Calculated properties

Within rev-vdW-DF2, Mo((CH₃)₃CN)* on Mo(110) (remark: this method missed its lab check; a bond is so stretched that an adsorbate may be little more than its pieces; a ligand is bound by another atom than usual) is found to have a formation energy w.r.t. Mo(s) + CH₄(g) + NH₃(g) + H₂(g) of 1.90 eV.

A C atom (bonded to 2 H, C and N; one of 3 alike) of intact adsorbed NEt3 on amorphous SiO₂ after drying, with 1.4 free OH/nm² and exposed, strained Si centers (surface concentration Γ = 0.69 nm⁻²) was studied in HSE06 ΔSCF on r2SCAN+rVV10 geometries (remark: its lab check passed, but had no case like this; one small patch, and a learned potential made the glass; the surface is metastable, as it has a lower form), where its C 1s XPS binding energy referred to the vacuum level of the surface before adsorption and calibrated to a single measured peak equals 292.15 eV.